formula	symmetry	method	result
falottaite (MnC2O4·3H2O)	-	r2SCAN+U+rVV10	nearest neighbours (H–O) 0.98 Å; nearest neighbours (C–O) 1.25 Å; nearest neighbours (Mn–O) 2.15 Å
Ni2CoAl	I4/mmm	r2SCAN	nearest neighbours (Ni–Al) 2.49 Å; nearest neighbours (Ni–Co) 2.49 Å
Sr2Mn12P7	No. 174	r2SCAN	nearest neighbours (Mn–P) 2.33 Å; nearest neighbours (Sr–P) 3.04 Å
DyNiGa2	Cmcm	r2SCAN	nearest neighbours (Ni–Ga) 2.47 Å; nearest neighbours (Dy–Ni) 2.84 Å
double perovskite La2CoTiO6	-	r2SCAN+U	nearest neighbours (Ti–O) 1.96 Å; nearest neighbours (Co–O) 2.09 Å; nearest neighbours (La–O) 2.40 Å
CaAg2Ga	R-3m	r2SCAN	nearest neighbours (Ag–Ga) 2.70 Å; nearest neighbours (Ca–Ag) 3.02 Å
CsO3	No. 14	r2SCAN	nearest neighbours (O–O) 1.34 Å; nearest neighbours (Cs–O) 3.13 Å
Sc4ZrCo	C2/m	r2SCAN	nearest neighbours (Sc–Co) 2.64 Å; nearest neighbours (Sc–Zr) 3.09 Å
Sr4Pd5P5	No. 63	r2SCAN	nearest neighbours (P–P) 2.27 Å; nearest neighbours (Pd–P) 2.39 Å; nearest neighbours (Sr–Pd) 3.17 Å; nearest neighbours (Sr–P) 3.20 Å
Ca3Ga4Ge6	No. 12	r2SCAN	nearest neighbours (Ge–Ge) 2.48 Å; nearest neighbours (Ga–Ge) 2.50 Å; nearest neighbours (Ca–Ge) 2.91 Å; nearest neighbours (Ca–Ga) 3.05 Å
YHfPd2	No. 123	r2SCAN	nearest neighbours (Hf–Pd) 2.80 Å; nearest neighbours (Y–Pd) 3.14 Å
K3ScCr2S6	C2/m	r2SCAN	nearest neighbours (Cr–S) 2.47 Å; nearest neighbours (Sc–S) 2.59 Å; nearest neighbours (K–S) 3.06 Å